Within r²SCAN on HSE06 geometries, Ga on Mg's site next to a vacancy of Mg in MgO [Fm-3m] (charge +2, spin 3/2, about C2v symmetry, nucleus: Mg with 6 O at 2.00 to 2.23 Å, 2.23 Å from the atom with the most spin, mean of 2 alike) is found to have a ²⁵Mg NQCC of 4.27 MHz and a local spin population from Voronoi analysis of 0.005 electrons.